Computed values

Formula & Symmetry & System & Theory & Surface energy [J/m²] \\
\hline
Li2TiSe3 & C2/m & (130) surface & r²SCAN+rVV10 & 0.54 \\
Pd₂P₂O₇ & C2/c & (201̄) surface & r2SCAN & 0.82 \\
Co₄Cr₂O₉ & Pbcn & (010) surface & r2SCAN & 2.05 \\
MgHgCd₂S₄ & I4̄2m & (102) surface & r2SCAN & 0.46 \\
Heusler LiPd₂Ga & Fm3̄m & (221) surface & r2SCAN & 1.21 \\
Sn2SbAs3 & Immm & (105) surface & LDA & 0.54 \\
CoNiGe₄ & P4/mmm & (101) surface, spin-unpolarized & r2SCAN & 0.87 \\
Sr₃PbTe₄ & Pm3̄m & (210) surface & r²SCAN+rVV10 & 0.57 \\